Crystal; Space group; System; Method; Result
rhombohedral Mg₂Sc₂Ag₃ intermetallic; R-3m, no. 166; cell parameters taken from Mg₂Sc₂Pt₃; rSCAN; electronic density of states near the Fermi level (within about 0.2 eV) 0.495 states/eV per atom
Be2CdHgSe4; I-4; -; PET-OMat-S+D3(BJ) (machine-learned potential); formation enthalpy -0.5 eV per atom